First-principles data

* β-phase Si₃N₄(0001) with surface densities of 6.0 nm⁻² for fluorine and 6.0 nm⁻² for NH, etch step (*N)SiF3 + CHF3(g) → *N(CHF2) + SiF4(g) (CHF3 breaking the last Si-N back bond; once the site has reacted with 2 HF), A = 1.50 nm² per surface cell: transition-state theory on ωB97M-V//r2SCAN+rVV10 (remark: r2SCAN+rVV10 missed its lab check on barriers; a lower path may exist) log10 of the rate of crossing the barrier in s⁻¹ (from the gas at 1 Torr, per free site, 25 °C) -53.3, log10 of the rate of crossing the barrier in s⁻¹ (from the gas at 1 Torr, per free site, 250 °C) -30.1, log10 of the rate of crossing the barrier in s⁻¹ (from the gas at 1 Torr, per free site, 600 °C) -17.6, log10 of the rate constant of crossing the barrier in s⁻¹ (from the adsorbed state, 25 °C) -48.2, log10 of the rate constant of crossing the barrier in s⁻¹ (from the adsorbed state, 250 °C) -22.9, log10 of the rate constant of crossing the barrier in s⁻¹ (from the adsorbed state, 600 °C) -9.3
* a-SiO₂ (4.1 Si-CH₃/nm²), etch step (*O)3Si(CH3) + HF(g) → (*O)3SiF + CH4(g) (HF replacing CH3), Si site, reactant r(Si-O) = 1.61, 1.64, 1.66 Å and r(Si-C) = 1.84 Å, rupture of the 1.84 Å bond, A_cell = 1.45 nm²: transition-state theory on rev-vdW-DF2//r2SCAN+rVV10 (remark: r2SCAN+rVV10 missed its lab check on barriers; may include the release of crowding strain; one patch of a glass that a learned potential made; one site of one small amorphous model) log10 of the rate of crossing the barrier in s⁻¹ (from the gas at 1 Torr, per free site, 25 °C) -22.9, log10 of the rate of crossing the barrier in s⁻¹ (from the gas at 1 Torr, per free site, 250 °C) -12.1, log10 of the rate of crossing the barrier in s⁻¹ (from the gas at 1 Torr, per free site, 600 °C) -6.2, log10 of the rate constant of crossing the barrier in s⁻¹ (from the adsorbed state, 25 °C) -20.0, log10 of the rate constant of crossing the barrier in s⁻¹ (from the adsorbed state, 250 °C) -6.5, log10 of the rate constant of crossing the barrier in s⁻¹ (from the adsorbed state, 600 °C) 0.7